DFT results

ZrCp(NMe2)3 adsorbed on GaN(0001), with NH2 on three in four of the top Ga atoms and NH3 on the rest, coverage 0.95 × 10¹⁴ cm⁻², molecular state by r2SCAN+rVV10 (remark: the slab has an unscreened polarization field) -> smallest interatomic distance between non-bonded adsorbate H and surface H atoms 2.09 Å, largest change in Zr–C bond distance upon adsorption -0.053 Å, largest change in Zr–N bond distance upon adsorption 0.036 Å, largest change in C–H bond distance upon adsorption -0.012 Å